First-principles data

CrSnVO$_{6}$ [P4$_{2}$nm] | r2SCAN+U | root mean square atomic displacement (Cr, ∥ c, 298 K): 0.052 Å | rms thermal displacement of Cr atoms normal to the c axis at 298 K: 0.059 Å | root mean square atomic displacement (Sn, ∥ c, 298 K): 0.052 Å | rms thermal displacement of Sn atoms normal to the c axis at 298 K: 0.065 Å | root mean square atomic displacement (V, ∥ c, 298 K): 0.058 Å | rms thermal displacement of V atoms normal to the c axis at 298 K: 0.069 Å
Sr$_{2}$MnN$_{3}$ [P-1] | r2SCAN | root-mean-square displacement of strontium atoms along a at 298 K: 0.096 Å | r.m.s. amplitude of vibration of strontium parallel to the b axis at 298 K: 0.081 Å | root mean square atomic displacement (Sr, ∥ c, 298 K): 0.082 Å | root-mean-square displacement of manganese atoms along a at 298 K: 0.072 Å | r.m.s. amplitude of vibration of manganese parallel to the b axis at 298 K: 0.066 Å | root mean square atomic displacement (Mn, ∥ c, 298 K): 0.064 Å
ScSbO$_{4}$ [Cmmm] | r2SCAN | root-mean-square displacement of scandium atoms along a at 298 K: 0.063 Å | r.m.s. amplitude of vibration of scandium parallel to the b axis at 298 K: 0.069 Å | root mean square atomic displacement (Sc, ∥ c, 298 K): 0.054 Å | root-mean-square displacement of antimony atoms along a at 298 K: 0.048 Å | r.m.s. amplitude of vibration of antimony parallel to the b axis at 298 K: 0.061 Å | root mean square atomic displacement (Sb, ∥ c, 298 K): 0.045 Å
Ba$_{2}$LaPaO$_{6}$ [P2$_{1}$/c] | r2SCAN | root-mean-square displacement of protactinium atoms along a at 298 K: 0.062 Å | r.m.s. amplitude of vibration of protactinium parallel to the b axis at 298 K: 0.062 Å | root mean square atomic displacement (Pa, ∥ c, 298 K): 0.062 Å | root-mean-square displacement of oxygen atoms along a at 298 K: 0.111 Å | r.m.s. amplitude of vibration of oxygen parallel to the b axis at 298 K: 0.118 Å | root mean square atomic displacement (O, ∥ c, 298 K): 0.114 Å
KCdAu$_{3}$(CN)$_{6}$ [P312] | r2SCAN | root mean square atomic displacement (C, ∥ c, 298 K): 0.141 Å | rms thermal displacement of C atoms normal to the c axis at 298 K: 0.191 Å | root mean square atomic displacement (N, ∥ c, 298 K): 0.150 Å | rms thermal displacement of N atoms normal to the c axis at 298 K: 0.206 Å
Sr$_{3}$MnAs$_{3}$ [Pnma] | r2SCAN+rVV10 | root-mean-square displacement of arsenic atoms along a at 298 K: 0.111 Å | r.m.s. amplitude of vibration of arsenic parallel to the b axis at 298 K: 0.096 Å | root mean square atomic displacement (As, ∥ c, 298 K): 0.104 Å
YH$_{2}$Br [P-3m1] | r2SCAN+rVV10 | root mean square atomic displacement (Y, ∥ c, 298 K): 0.093 Å | rms thermal displacement of Y atoms normal to the c axis at 298 K: 0.075 Å | root mean square atomic displacement (H, ∥ c, 298 K): 0.166 Å | rms thermal displacement of H atoms normal to the c axis at 298 K: 0.143 Å | root mean square atomic displacement (Br, ∥ c, 298 K): 0.096 Å | rms thermal displacement of Br atoms normal to the c axis at 298 K: 0.100 Å
BaZrN$_{2}$ [P4/nmm] | r2SCAN | root mean square atomic displacement (Ba, ∥ c, 298 K): 0.092 Å | rms thermal displacement of Ba atoms normal to the c axis at 298 K: 0.097 Å | root mean square atomic displacement (Zr, ∥ c, 298 K): 0.065 Å | rms thermal displacement of Zr atoms normal to the c axis at 298 K: 0.062 Å | root mean square atomic displacement (N, ∥ c, 298 K): 0.096 Å | rms thermal displacement of N atoms normal to the c axis at 298 K: 0.094 Å
YMnTeO$_{6}$ [C2/c] | r2SCAN+U | root-mean-square displacement of yttrium atoms along a at 298 K: 0.074 Å | r.m.s. amplitude of vibration of yttrium parallel to the b axis at 298 K: 0.072 Å | root mean square atomic displacement (Y, ∥ c, 298 K): 0.063 Å | root-mean-square displacement of manganese atoms along a at 298 K: 0.062 Å | r.m.s. amplitude of vibration of manganese parallel to the b axis at 298 K: 0.057 Å | root mean square atomic displacement (Mn, ∥ c, 298 K): 0.077 Å
ErBi2O4I [P4/mmm] | r2SCAN | root mean square atomic displacement (I, ∥ c, 298 K): 0.132 Å | rms thermal displacement of I atoms normal to the c axis at 298 K: 0.105 Å
Cs$_{3}$NpO$_{4}$(OH)$_{2}$·3H$_{2}$O [C2/c] | r2SCAN | root-mean-square displacement of cesium atoms along a at 298 K: 0.154 Å | r.m.s. amplitude of vibration of cesium parallel to the b axis at 298 K: 0.148 Å | root mean square atomic displacement (Cs, ∥ c, 298 K): 0.153 Å | root-mean-square displacement of neptunium atoms along a at 298 K: 0.113 Å | r.m.s. amplitude of vibration of neptunium parallel to the b axis at 298 K: 0.113 Å | root mean square atomic displacement (Np, ∥ c, 298 K): 0.107 Å
Sr$_{3}$MnN$_{3}$ [Cmcm] | r2SCAN | root-mean-square displacement of strontium atoms along a at 298 K: 0.093 Å | r.m.s. amplitude of vibration of strontium parallel to the b axis at 298 K: 0.088 Å | root mean square atomic displacement (Sr, ∥ c, 298 K): 0.084 Å | root-mean-square displacement of manganese atoms along a at 298 K: 0.079 Å | r.m.s. amplitude of vibration of manganese parallel to the b axis at 298 K: 0.068 Å | root mean square atomic displacement (Mn, ∥ c, 298 K): 0.074 Å
CaMn(CO3)2 [R-3] | r2SCAN+U | root mean square atomic displacement (O, ∥ c, 298 K): 0.122 Å | rms thermal displacement of O atoms normal to the c axis at 298 K: 0.099 Å
BaSrMnS$_{3}$ [Pnma] | r2SCAN+rVV10 | root-mean-square displacement of barium atoms along a at 298 K: 0.097 Å | r.m.s. amplitude of vibration of barium parallel to the b axis at 298 K: 0.085 Å | root mean square atomic displacement (Ba, ∥ c, 298 K): 0.102 Å | root-mean-square displacement of strontium atoms along a at 298 K: 0.128 Å | r.m.s. amplitude of vibration of strontium parallel to the b axis at 298 K: 0.099 Å | root mean square atomic displacement (Sr, ∥ c, 298 K): 0.095 Å
Li$_{3}$Gd(BO$_{3}$)$_{2}$ [P2$_{1}$/c] | r2SCAN | root-mean-square displacement of boron atoms along a at 298 K: 0.074 Å | r.m.s. amplitude of vibration of boron parallel to the b axis at 298 K: 0.081 Å | root mean square atomic displacement (B, ∥ c, 298 K): 0.076 Å | root-mean-square displacement of oxygen atoms along a at 298 K: 0.084 Å | r.m.s. amplitude of vibration of oxygen parallel to the b axis at 298 K: 0.098 Å | root mean square atomic displacement (O, ∥ c, 298 K): 0.085 Å
gamma-Er$_{2}$Si$_{2}$O$_{7}$ | r2SCAN | root-mean-square displacement of oxygen atoms along a at 298 K: 0.088 Å | r.m.s. amplitude of vibration of oxygen parallel to the b axis at 298 K: 0.087 Å | root mean square atomic displacement (O, ∥ c, 298 K): 0.090 Å
C$_{8}$H$_{8}$Cl$_{2}$N$_{4}$Zn [Ccce] | r2SCAN+rVV10 | root-mean-square displacement of zinc atoms along a at 298 K: 0.111 Å | r.m.s. amplitude of vibration of zinc parallel to the b axis at 298 K: 0.146 Å | root mean square atomic displacement (Zn, ∥ c, 298 K): 0.113 Å | root-mean-square displacement of carbon atoms along a at 298 K: 0.138 Å | r.m.s. amplitude of vibration of carbon parallel to the b axis at 298 K: 0.167 Å | root mean square atomic displacement (C, ∥ c, 298 K): 0.140 Å
NaCu$_{3}$F$_{7}$ [C2/c] | r2SCAN | root-mean-square displacement of sodium atoms along a at 298 K: 0.128 Å | r.m.s. amplitude of vibration of sodium parallel to the b axis at 298 K: 0.171 Å | root mean square atomic displacement (Na, ∥ c, 298 K): 0.121 Å | root-mean-square displacement of copper atoms along a at 298 K: 0.091 Å | r.m.s. amplitude of vibration of copper parallel to the b axis at 298 K: 0.099 Å | root mean square atomic displacement (Cu, ∥ c, 298 K): 0.085 Å
SrMg$_{2}$Ga$_{2}$N$_{4}$ [Cm] | r2SCAN | root-mean-square displacement of strontium atoms along a at 298 K: 0.085 Å | r.m.s. amplitude of vibration of strontium parallel to the b axis at 298 K: 0.084 Å | root mean square atomic displacement (Sr, ∥ c, 298 K): 0.086 Å | root-mean-square displacement of magnesium atoms along a at 298 K: 0.072 Å | r.m.s. amplitude of vibration of magnesium parallel to the b axis at 298 K: 0.068 Å | root mean square atomic displacement (Mg, ∥ c, 298 K): 0.075 Å
SrCuBi [P6$_{3}$/mmc] | r2SCAN+rVV10 | root mean square atomic displacement (Sr, ∥ c, 298 K): 0.103 Å | rms thermal displacement of Sr atoms normal to the c axis at 298 K: 0.106 Å | root mean square atomic displacement (Cu, ∥ c, 298 K): 0.149 Å | rms thermal displacement of Cu atoms normal to the c axis at 298 K: 0.103 Å | root mean square atomic displacement (Bi, ∥ c, 298 K): 0.116 Å | rms thermal displacement of Bi atoms normal to the c axis at 298 K: 0.086 Å
Ti$_{2}$In$_{5}$ [P4/mbm] | r2SCAN | root mean square atomic displacement (Ti, ∥ c, 298 K): 0.081 Å | rms thermal displacement of Ti atoms normal to the c axis at 298 K: 0.077 Å | root mean square atomic displacement (In, ∥ c, 298 K): 0.088 Å | rms thermal displacement of In atoms normal to the c axis at 298 K: 0.090 Å
BaY2S4 [Cmcm] | r2SCAN+rVV10 | root-mean-square displacement of barium atoms along a at 298 K: 0.083 Å | r.m.s. amplitude of vibration of barium parallel to the b axis at 298 K: 0.108 Å | root mean square atomic displacement (Ba, ∥ c, 298 K): 0.109 Å | root-mean-square displacement of yttrium atoms along a at 298 K: 0.082 Å | r.m.s. amplitude of vibration of yttrium parallel to the b axis at 298 K: 0.086 Å | root mean square atomic displacement (Y, ∥ c, 298 K): 0.089 Å
Ag$_{2}$InBS$_{4}$ [I-4] | r2SCAN | root mean square atomic displacement (Ag, ∥ c, 298 K): 0.167 Å | rms thermal displacement of Ag atoms normal to the c axis at 298 K: 0.168 Å | root mean square atomic displacement (In, ∥ c, 298 K): 0.111 Å | rms thermal displacement of In atoms normal to the c axis at 298 K: 0.112 Å | root mean square atomic displacement (B, ∥ c, 298 K): 0.102 Å | rms thermal displacement of B atoms normal to the c axis at 298 K: 0.100 Å
TeO$_{3}$ [Pnma] | r2SCAN | root-mean-square displacement of tellurium atoms along a at 298 K: 0.048 Å | r.m.s. amplitude of vibration of tellurium parallel to the b axis at 298 K: 0.048 Å | root mean square atomic displacement (Te, ∥ c, 298 K): 0.048 Å | root-mean-square displacement of oxygen atoms along a at 298 K: 0.078 Å | r.m.s. amplitude of vibration of oxygen parallel to the b axis at 298 K: 0.074 Å | root mean square atomic displacement (O, ∥ c, 298 K): 0.073 Å
Sr$_{5}$SnTe$_{6}$ [C2/m] | r2SCAN+rVV10 | root-mean-square displacement of strontium atoms along a at 298 K: 0.112 Å | r.m.s. amplitude of vibration of strontium parallel to the b axis at 298 K: 0.112 Å | root mean square atomic displacement (Sr, ∥ c, 298 K): 0.112 Å | root-mean-square displacement of tin atoms along a at 298 K: 0.134 Å | r.m.s. amplitude of vibration of tin parallel to the b axis at 298 K: 0.134 Å | root mean square atomic displacement (Sn, ∥ c, 298 K): 0.135 Å
LaCuOS [P4/nmm] | r2SCAN | root mean square atomic displacement (La, ∥ c, 298 K): 0.078 Å | rms thermal displacement of La atoms normal to the c axis at 298 K: 0.071 Å | root mean square atomic displacement (Cu, ∥ c, 298 K): 0.131 Å | rms thermal displacement of Cu atoms normal to the c axis at 298 K: 0.148 Å | root mean square atomic displacement (O, ∥ c, 298 K): 0.094 Å | rms thermal displacement of O atoms normal to the c axis at 298 K: 0.076 Å
MnMoN$_{2}$ [Pbcm] | r2SCAN | root-mean-square displacement of manganese atoms along a at 298 K: 0.085 Å | r.m.s. amplitude of vibration of manganese parallel to the b axis at 298 K: 0.081 Å | root mean square atomic displacement (Mn, ∥ c, 298 K): 0.063 Å | root-mean-square displacement of molybdenum atoms along a at 298 K: 0.042 Å | r.m.s. amplitude of vibration of molybdenum parallel to the b axis at 298 K: 0.043 Å | root mean square atomic displacement (Mo, ∥ c, 298 K): 0.046 Å
SnTa$_{3}$S$_{6}$ [P6$_{3}$/mcm] | r2SCAN | root mean square atomic displacement (Sn, ∥ c, 298 K): 0.127 Å | rms thermal displacement of Sn atoms normal to the c axis at 298 K: 0.114 Å | root mean square atomic displacement (Ta, ∥ c, 298 K): 0.072 Å | rms thermal displacement of Ta atoms normal to the c axis at 298 K: 0.061 Å | root mean square atomic displacement (S, ∥ c, 298 K): 0.079 Å | rms thermal displacement of S atoms normal to the c axis at 298 K: 0.073 Å
ilmenite-type LiAsO$_{3}$ [R-3] | r2SCAN | root mean square atomic displacement (Li, ∥ c, 298 K): 0.123 Å | rms thermal displacement of Li atoms normal to the c axis at 298 K: 0.112 Å | root mean square atomic displacement (As, ∥ c, 298 K): 0.073 Å | rms thermal displacement of As atoms normal to the c axis at 298 K: 0.055 Å | root mean square atomic displacement (O, ∥ c, 298 K): 0.081 Å | rms thermal displacement of O atoms normal to the c axis at 298 K: 0.070 Å
Sr$_{2}$YAgSe$_{4}$ [P2/m] | r2SCAN+rVV10 | root-mean-square displacement of yttrium atoms along a at 298 K: 0.093 Å | r.m.s. amplitude of vibration of yttrium parallel to the b axis at 298 K: 0.090 Å | root mean square atomic displacement (Y, ∥ c, 298 K): 0.107 Å | root-mean-square displacement of selenium atoms along a at 298 K: 0.099 Å | r.m.s. amplitude of vibration of selenium parallel to the b axis at 298 K: 0.102 Å | root mean square atomic displacement (Se, ∥ c, 298 K): 0.099 Å
sederholmite (NiSe) | r2SCAN | root mean square atomic displacement (Ni, ∥ c, 298 K): 0.091 Å | rms thermal displacement of Ni atoms normal to the c axis at 298 K: 0.088 Å | root mean square atomic displacement (Se, ∥ c, 298 K): 0.089 Å | rms thermal displacement of Se atoms normal to the c axis at 298 K: 0.078 Å
Ca$_{2}$MgO$_{3}$ [P-3m1] | r2SCAN | root mean square atomic displacement (Ca, ∥ c, 298 K): 0.069 Å | rms thermal displacement of Ca atoms normal to the c axis at 298 K: 0.066 Å | root mean square atomic displacement (Mg, ∥ c, 298 K): 0.072 Å | rms thermal displacement of Mg atoms normal to the c axis at 298 K: 0.085 Å | root mean square atomic displacement (O, ∥ c, 298 K): 0.072 Å | rms thermal displacement of O atoms normal to the c axis at 298 K: 0.074 Å